According to DFT (r2SCAN), bcc W(100) with an ordered adlayer of one O atom per primitive surface cell (primitive surface cell) (remark: the bare face reconstructs in a wider cell; the layer's order was imposed) has a d_W-O (mean, added atom–substrate bonds) of 1.93 Å.